The Al_Ga–Fᵢ complex in indium gallium zinc oxide (P2/m) (Ga and Zn ordered in rows, charge +2, spin 3/2, about C1 symmetry, nucleus: Ga with 5 O at 1.89 to 2.10 Å, 4.38 Å from the atom with the most spin) was studied in HSE06 hybrid DFT, where its ⁶⁹Ga quadrupole coupling constant equals 12.9 MHz, its EFG asymmetry parameter η equals 0.11, its Voronoi spin population of the atom equals -0.013 electrons, its site-projected net spin of s character (PAW sphere) equals -0.006 electrons and its atomic p spin population ρp (PAW sphere) equals -0.010 electrons.

Within HSE06 hybrid DFT, the B_Ga–B_Ga complex in wurtzite gallium(III) nitride (P6₃mc) (charge +1, spin 1/2, about C1 symmetry, nucleus: Ga with 4 N at 1.93 to 1.99 Å, 4.36 Å from the atom with the most spin) is found to have a ⁶⁹Ga quadrupole coupling constant of 8.96 MHz, an EFG asymmetry parameter η of 0.86, a Voronoi spin population of the atom of 0.013 electrons, a site-projected net spin of s character (PAW sphere) of 0.002 electrons, an atomic p spin population ρp (PAW sphere) of 0.011 electrons and an atomic d spin population ρd (PAW sphere) of 0.002 electrons.

Within r2SCAN on HSE06 geometries, W_Ga in β-gallia (C2/m) (charge +2, spin 1/2, on the Ga site with 6 O at a mean 2.00 Å, about Cs symmetry, nucleus: Ga with 4 O at 1.81 to 1.93 Å, 3.4 Å from the atom with the most spin) is found to have a ⁶⁹Ga quadrupole coupling constant of 31.8 MHz and a Voronoi spin population of the atom of 0.001 electrons.